Crystal & System & Functional & Remark & Result \\
\hline
dissociation of adsorbed CH₃N into CH₃* and N* on Si-terminated Mo₃Si(110) & - & r2SCAN+rVV10//rev-vdW-DF2 & not checked against measurements & energy change of the surface reaction, each species adsorbed on its own 0.27 eV \\
reaction Al(acac)(CH3)2* → Al(acac)(CH3)* + CH3* on Al/Ir-terminated IrAl(110) & acac: acetylacetonate & rev-vdW-DF2 & this method puts whole depositions too far uphill; a bond is so stretched that an adsorbate may be little more than its pieces & energy change of the surface reaction, each species adsorbed on its own -0.60 eV \\
α-cristobalite SiO2(101) with 4.9 single silanols per nm² & reaction O-GaMe2* + NH2 → O-GaMe(CH2)* + NH3 (hydrogen abstraction by a radical; following O-H* + GaMe3 → O-GaMe2* + CH4; the grafted Ga is bonded to one O and one OH of the surface), 1.63 nm² cell & r2SCAN+rVV10 & not checked against measurements & overall reaction energy ΔE (isolated reactants → isolated products) -0.30 eV; pre-desorption reaction energy E_rxn (vs. separated reactants) -0.97 eV; volatile by-product desorption energy 0.67 eV \\
the reaction W(CH3)Cl4* → WCl4* + CH3* on W(110) & - & RPBE//rev-vdW-DF2 & this method puts whole depositions too far uphill & energy change of the surface reaction, each species adsorbed on its own -0.45 eV \\
amorphous HfO₂ with 6.7×10¹⁴ OH/cm² & reaction OH* + Hthd → thd* + H2O (Hthd = 2,2,6,6-tetramethyl-3,5-heptanedione (enol)), 2.39 nm² surface unit cell & rev-vdW-DF2//r2SCAN+rVV10 & not checked against measurements; one patch of a glass that a learned potential made & E(adsorbed products) − E(separated reactants) -1.15 eV \\
dissociation of adsorbed SiHCl into SiCl* and H* on Si-terminated CoSi₂(111) & - & RPBE//rev-vdW-DF2 & not checked against measurements & energy change of the surface reaction, each species adsorbed on its own -0.29 eV \\
the reaction Al(CH3CH(CH2)CH3)2Cl* → Al(CH3CH(CH2)CH3)2* + Cl* on Al-terminated RuAl(100) & - & optB88-vdW//rev-vdW-DF2 & this method puts whole depositions too far uphill & energy change of the surface reaction, each species adsorbed on its own 0.45 eV \\
CO₂(ads) → CO(ads) + O(ads) on tetragonal MoSi₂(112) (Si termination, O precoverage 12.1 nm⁻²) & 1.24 nm² surface supercell & r2SCAN+rVV10//rev-vdW-DF2 & not checked against measurements; the surface itself rearranges; the layer rearranges into a higher form than its reference, and a lower one may exist; the layer has a lower arrangement that the search missed; may include a further rebuilding of the surface & energy change of the surface reaction, each species adsorbed on its own -0.99 eV \\
the reaction Rh(CH3)Cl2* → RhCl2* + CH3* on Rh(111) & - & rev-vdW-DF2 & this method puts whole depositions too far uphill & energy change of the surface reaction, each species adsorbed on its own -0.20 eV \\
clean (100) surface of TiN & reaction RuO4 → RuO3* + O* at a full inhibitor layer of acetylacetone (enol) (bound by Hacac → C5H7O2* + ½ H2; 3.4 per nm²), 1.78 nm² surface unit cell & rev-vdW-DF2//r2SCAN+rVV10 & not checked against measurements & E(adsorbed products) − E(separated reactants) -2.24 eV \\
the reaction NH3* + Cl* → NH2* + HCl* on Ni/Si-terminated NiSi(111) & - & optB88-vdW//rev-vdW-DF2 & not checked against measurements & energy change of the surface reaction, each species adsorbed on its own 1.36 eV \\
reaction Al(N(CH3)2)(CH3)2* → Al(N(CH3)2)(CH3)* + CH3* on Mo(111) & - & optB88-vdW//rev-vdW-DF2 & this method puts whole depositions too far uphill & energy change of the surface reaction, each species adsorbed on its own 0.06 eV \\
bare copper(111) & reaction RuO4 → RuO3* + O* at a full inhibitor layer of ethanol (bound by EtOH → C2H5O* + ½ H2; 4.7 per nm²), less one molecule per cell,, 1.48 nm² surface unit cell & rev-vdW-DF2//r2SCAN+rVV10 & not checked against measurements; the inhibitors move aside, over an unknown barrier & E(adsorbed products) − E(separated reactants) -2.55 eV \\
Cl-covered Ti(0001) (3.4 Cl atoms per nm² on the terrace) & etch step *TiCl + *Cl → TiCl2(g) (the Ti is an adatom, and takes Cl from the terrace), surface unit cell of 1.19 nm² & RPBE//r2SCAN+rVV10 & not checked against measurements; its electronic state is in doubt; r2SCAN+rVV10's magnetism here may be an artefact; the open-shell product is less sure & ΔE_rxn including desorption of the products 3.46 eV; ΔE_des of the gaseous product 3.52 eV; product desorption energy, starting from its lowest-energy adsorption mode found 3.64 eV \\
O₂* → 2 O* on Ir(211) & - & r2SCAN+rVV10//rev-vdW-DF2 & not checked against measurements & energy change of the surface reaction, each species adsorbed on its own -2.90 eV \\
step H₂* + O* → OH* + H* on the (101̄5) facet of Ru & - & r2SCAN+rVV10//rev-vdW-DF2 & not checked against measurements & energy change of the surface reaction, each species adsorbed on its own -0.32 eV \\
reaction Ir(EtCp)* → Ir* + (EtCp)* on Si-terminated IrSi(011) (axes b < a < c) & - & r2SCAN+rVV10//rev-vdW-DF2 & this method puts whole depositions too far uphill & energy change of the surface reaction, each species adsorbed on its own 1.65 eV \\
(100) facet of LiF & ligand transfer F* + Al(CH3)3 → CH3* + AlF(CH3)2, which hands CH3 to a top Li atom (originally bonded to 5 F), surface unit cell of 1.18 nm² & RPBE//r2SCAN+rVV10 & not checked against measurements; the ligand ends on another atom & overall reaction energy, separated reactants to separated products 1.55 eV \\
β-Si₃N₄(0001) with a mixed termination of 6.0 NH₂ nm⁻² and 6.0 NH nm⁻² & etch step (*N)2GeF2 + HCl(g) → (*N)GeClF2 + *NH (HCl breaking the Ge-N back bond; once the site has reacted with 1 HF; Ge in place of the reacting Si atom; the site also has a dative bond to *NH2), 1.50 nm² supercell & rev-vdW-DF2//r2SCAN+rVV10 & not checked against measurements; other bonds change too & reaction energy from separated reactants to product at the most favorable site found -0.85 eV \\
elementary step RuCl₂(CO)₃* → RuCl₂(CO)₂* + CO* on the Ru/Si-terminated (110) surface of RuSi in the CsCl structure type & - & optB88-vdW//rev-vdW-DF2 & this method puts whole depositions too far uphill & energy change of the surface reaction, each species adsorbed on its own -0.79 eV \\
CH₂CH(ads) → CH₂(ads) + CH(ads) on C54-phase TiSi₂(111) with Si termination & - & r2SCAN+rVV10//rev-vdW-DF2 & not checked against measurements & energy change of the surface reaction, each species adsorbed on its own 0.24 eV \\
amorphous SiOCN (hydrogen content 11 at.%, cell composition Si₄₀O₄₀N₁₈C₁₀H₁₄) & reaction Si-N + HCl → Si-Cl + H-N of one molecule with one Si-N bond, averaged over 3 representative bonds & r2SCAN on r2SCAN+rVV10 geometries & the same calculation in r2SCAN+rVV10 missed its lab check on reaction energies; the glass is a bond-switching model; many such bonds gave no path; at some sites the attacked bond doesn't fully break & reaction energy ΔE referenced to the isolated molecule and the bare glass, negative if favorable 1.24 eV \\
Co(0001) with 7.1 Cl per nm² on its terrace & etch step *CoCl2 + *Cl → CoCl3(g) (the Co is an adatom, and takes Cl from the terrace), 0.84 nm² cell & r2SCAN+rVV10 & not checked against measurements; the open-shell product is less sure & ΔE_rxn including desorption of the products 2.32 eV; ΔE_des of the gaseous product 2.48 eV; product desorption energy, starting from its lowest-energy adsorption mode found 2.81 eV \\
fluorinated α-phase Al₂O₃(0001) with 15.3 F per square nanometre & ligand transfer F* + AlCl(CH3)2 → Cl* + AlF(CH3)2, which hands Cl to a top Al atom (originally bonded to 3 O and 3 F), surface unit cell of 1.37 nm² & RPBE//r2SCAN+rVV10 & not checked against measurements; a surface atom is also pulled from its site & energy of the adsorbed product state with respect to the separated reactants 1.05 eV \\